Simulation summary

| compound | case | method | remark | initial-state O 1s core-level binding energy shift relative to the O average in the defect-free film [eV] | O 1s BE shift (initial state only, same atom, defective minus pristine) [eV] |
|---|---|---|---|---|---|
| amorphous InGaZnO4 of low density (5.53 g/cm³) | O atom (bonded to 1 In, 1 Ga and 1 Zn; 3.83 Å from the defect) at interstitial H (charge -1; as a hydroxyl; nearest metals Ga at 2.6 Å, Ga at 2.7 Å, Zn at 2.8 Å, In at 2.9 Å and In at 3.0 Å) | r2SCAN | not checked against measurements; a learned potential made the glass; metals trap two of the electrons, and in HSE06 such forms are almost never as stable as charge +1; includes a lasting rearrangement of the glass; without the cell's charged background, about 0.2 eV higher per unit of positive charge; with the core hole its sign may differ | 0.12 | -0.18 |